Calculated properties

Formula & Space group & Case & Theory & Result \\
\hline
CaAlH5 & P21/c & at 300 K & r²SCAN & lattice contribution to the thermal conductivity 5.3 W/(m K); lattice thermal conductivity without isotope scattering 5.3 W/(m K); lattice thermal conductivity at a grain size of 100 nm 3.8 W/(m K); lattice thermal diffusivity 2.9 mm²/s; isochoric heat capacity Cv 1.79 MJ/(m³ K); Cv-weighted anharmonic phonon linewidth as % of frequency 2.2 \\
NASICON-type MgTi4(PO4)6 & - & evaluated at temperature T = 600 K & r²SCAN & lattice thermal conductivity (κl) along [100] 2.0 W/(m K); b-direction phonon thermal conductivity kph 2.0 W/(m K); lattice thermal conductivity κl in the c direction 1.6 W/(m K) \\
rhombohedral Ba4HfS6 & R-3c, rhombohedral & evaluated at temperature T = 600 K & r2SCAN+rVV10 & lattice contribution to the thermal conductivity 0.95 W/(m K); lattice thermal conductivity without isotope scattering 0.95 W/(m K); lattice thermal conductivity at a grain size of 100 nm 0.79 W/(m K); lattice thermal diffusivity 0.66 mm²/s; isochoric heat capacity Cv 1.45 MJ/(m³ K); Cv-weighted anharmonic phonon linewidth as % of frequency 5.4 \\
double perovskite Ba2TmRuO6 & - & evaluated at temperature T = 300 K & r²SCAN & lattice contribution to the thermal conductivity 7.7 W/(m K); lattice thermal conductivity without isotope scattering 7.8 W/(m K); lattice thermal conductivity at a grain size of 100 nm 5.4 W/(m K); lattice thermal diffusivity 3.2 mm²/s; isochoric heat capacity Cv 2.40 MJ/(m³ K); Cv-weighted anharmonic phonon linewidth as % of frequency 1.5 \\